First-principles data

compound & symmetry & method & R(450 nm) [%] & R(550 nm) [%] & R(633 nm) [%] & R(650 nm) [%] \\
\hline
ErMn₂Si₂ & I4/mmm & DFT-r2SCAN & 47 & 48 & 50 & 51 \\
HoOsB₂ & Pnma & DFT-r2SCAN & 46 & 47 & 49 & 49 \\
Y₂Pd₆Ge & P3̄m1 & DFT-r2SCAN & 51 & 54 & 57 & 57 \\
Sr₂Pd₉Sn₄ & P3̄m1 & DFT-r2SCAN & 43 & 52 & 63 & 65 \\